| crystal | space group | method | remark | result | expt. |
|---|---|---|---|---|---|
| 1.5% compressively strained H–Si2–Br film with a sheet hole concentration of 20×10¹² cm⁻² | - | VASP (PBE, rigid bands) | - | Stark shift of the band gap -38 meV; gate voltage -1.46 V; CET 1.67 nm | - |
| lone Zr in HfO2, 6 nm on 1.25 nm of SiO2 | - | HSE06 trap levels in a Markov noise model with charge-sheet steps | - | decimal logarithm of the random telegraph signal noise in µV 2.59 | - |
| BaPS4 | P-1 | hybrid DFT (HSE06) | - | calculated electronic band gap 3.20 eV | - |
| Tl3InCl4 | Pm-3m | r2SCAN+rVV10 | - | magnetic moment per atom 0.00 μB/atom | - |
| COSeTh2 | P63mc | hybrid DFT (HSE06) | - | calculated electronic band gap 1.79 eV | - |
| NaBaSb | P4/nmm | DFT (r2SCAN) | - | E_form -1.05 eV per atom | - |
| AsGeO6Sc | P312 | NEVPT2 | - | position of the Cr³⁺ ⁴T_2 absorption band 1.48 eV; E(⁴T_1(F)) of Cr³⁺ 2.37 eV | - |
| Au2CaSi2(1 0 3) surface | I4/mmm | DFT (r2SCAN) | - | γ_surf 0.81 J/m2 | - |
| As2O6Pb | P63/mcm | DFT (r2SCAN) | - | mass density 6.58 g/cm^3; E_coh 4.24 eV per atom | As2O6Pb (P-31m): density 6.42 g/cm³ (288 K) |
| B6Ba2Rh9 | P6/mmm | DFT (r2SCAN) | - | magnetic moment per atom 0.00 μB/atom | - |
| AuCd2Pd | Fm-3m | DFT-PBE | - | E_form -0.29 eV per atom | - |
| AcS | Fm-3m | r2SCAN+rVV10 | - | magnetic moment per atom 0.00 μB/atom | - |
| Br2ClLiSr | Pnma | an estimate of Eu²⁺'s light (r2SCAN+U ΔSCF and a learned potential's force constants) | - | estimated Stokes shift of divalent europium luminescence 0.12 eV; estimated FWHM of the Eu²⁺ emission band at 300 K 134 meV | - |
| HF with added CF₃CO₂H (3000 Pa, 235 °C) | - | B3LYP-D3(BJ) | the pressure is the additive's, beside 1,000 Pa of HF | E_saddle (helper, nitride) -0.46 eV; oxide TS energy (with additive) 0.26 eV | - |
| LiSbF6 | R-3 | DFT (r2SCAN) | - | E_form -2.74 eV per atom | - |
| ilmenite-type CuO3V | R-3 | r2SCAN+rVV10 | - | E_form -1.97 eV per atom | - |